DFT results

Calculations on SSeTeZn3 (P3m1) with PBE yield a single-crystal elastic constant C13 of 30.73 GPa, a single-crystal elastic constant C33 of 104.8 GPa, a single-crystal elastic constant C44 of 22.87 GPa, a Poisson's ratio from the Hill-averaged bulk and shear moduli of 0.291, a polycrystalline longitudinal sound velocity of 4.241 km/s and a polycrystalline transverse sound velocity of 2.303 km/s.